DFT results

DFT (PBE) run on (110) RuCoAl2 surface [P4/mmm], 8.2 Å film finished: work function = 4.8 eV
PW91 run on (111) Co surface [Fm-3m], 4.0 Å film finished: total magnetic moment per atom = 1.7 Bohr magnetons per atom